DFT results

TASK predicts that Ge dangling bond back-bonded to two Ge and one O near the GeO2/Ge(001) interface (at a depth of 0.8 Å in the Ge from interface 1) (remark: one site in one model; shallow levels aren't counted) has a stable charge with the Fermi level at the VBM of Ge of 0.00 e and a stable charge with the Fermi level at the CBM of Ge of -1 e.